LDA run on Te (space group R-3), under an applied pressure of 1.5 GPa finished: computed band-gap energy = 0.28 eV; vs experiment: Te (P3121) at ambient pressure: band gap = 0.34 eV (crystalline Te)
rev-vdW-DF2 run on Cl6 Hg1 Mn1 (space group C2/m) finished: largest atomic spin magnetic moment = 2.807 μB